Calculated properties

1. amorphous InGaZnO4 of low density (5.53 g/cm³), O atom (neighbours Ga at 1.89 Å (which has 4 O), Ga at 1.90 Å (4 O), Ga at 1.97 Å (4 O); 3.83 Å from the defect) at an O vacancy (charge +2; the missing O was bonded to 2 In and 1 Ga; nearest metals In at 2.5 Å, Ga at 3.0 Å, In at 3.0 Å, Zn at 3.1 Å and In at 3.3 Å): r²SCAN with half a core hole (remark: such values missed their lab check; a learned potential made the glass) shift in the O K-edge absorption threshold with respect to the same atom without the defect 0.80 eV, O K-edge XANES centroid shift (same atom, with defect minus without) 0.08 eV